First-principles data

MoTeO6 (P21/c) (element: O) was studied in r2SCAN+U, where its surface V_O formation energy equals -0.09 eV.
Within r2SCAN, monoclinic sodium bismuth oxide (Na₃Bi₂O₆) (No. 5) (element: O, face: (1 0 -2)) is found to have a surface V_O formation energy of 0.03 eV.
BiMgTaO6 (P-421m) (element: O) was studied in r2SCAN, where its surface V_O formation energy equals -0.78 eV.
Within r2SCAN+U, orthorhombic scandium tungsten oxide (ScWO₄) (No. 65) is found to have a surface V_O formation energy of 4.88 eV.
corundum-type Co₂O₃ (element: O, face: (0 1 2)) was studied in r2SCAN+U, where its surface V_O formation energy equals 2.02 eV.
Within r2SCAN+U, Sr2FeCrO5 (Pmc21) (element: O) is found to have a surface V_O formation energy of 3.43 eV.
Within r2SCAN+U, triclinic copper iron oxide (CuFe₅O₉) (No. 2) (element: O) is found to have a surface V_O formation energy of 0.98 eV.
InVO3 (Pnma) (element: O) was studied in r2SCAN+U, where its surface V_O formation energy equals 3.13 eV.
Within r2SCAN+U, monoclinic LiSr₆La₂V₃O₁₆ (No. 12) is found to have a surface V_O formation energy of 3.99 eV.
triclinic bismuth niobium oxide (BiNb₃O₁₀) (No. 2) (element: O) was studied in r2SCAN, where its surface V_O formation energy equals -0.31 eV.
Within r2SCAN+U, B-V₂O₅ (element: O, face: (1 0 0)) is found to have a surface V_O formation energy of 1.30 eV.
Within r2SCAN+U, trigonal ZnMnTeO₆ (No. 150) (element: O, face: (1 0 0)) is found to have a surface V_O formation energy of 1.27 eV.
monoclinic potassium iron tungsten oxide (K₈FeW₃O₁₆) (No. 10) (element: O) was studied in r2SCAN+U, where its surface V_O formation energy equals 1.14 eV.
monoclinic samarium lutetium manganese oxide (Sm₂LuMnO₆) (No. 14) (element: O) was studied in r2SCAN+U, where its surface V_O formation energy equals 3.27 eV.
monoclinic strontium iridium oxide (Sr₃Ir₂O₇) (No. 13) was studied in r2SCAN, where its surface V_O formation energy equals 3.50 eV.
Within r2SCAN, trigonal barium tantalum oxide (BaTa₂O₆) (No. 162) (element: O, face: (0 0 1)) is found to have a surface V_O formation energy of 5.89 eV.